RbLaIn2Cl6 (space group R3) | r2SCAN+rVV10 | La–Cl nearest-neighbor distance: 2.78 Å | In–Cl nearest-neighbor distance: 2.94 Å | Rb–Cl nearest-neighbor distance: 3.16 Å
UOCl2 (space group Pbam) | HSE06 | theoretical band-gap energy: 2.69 eV